Simulation summary

With DFT-PBE, we obtain for zinc-blende BeSe (F-43m) (-2.4% uniaxial strain along [110]) an E_strained − E_unstrained of 4.473 meV atom⁻¹ and a σ (uniaxial, tension positive) of -3.498 GPa.
With DFT-r2SCAN, we obtain for hexagonal diamond Si (P63/mmc) (+3% biaxial strain in the (0001) plane, other dimensions held) a ⟨dNN⟩ of 2.390 angstrom, a min. Si–1NN distance of 2.390 angstrom and a longest Si–X distance (X = first-shell neighbor) of 2.406 angstrom.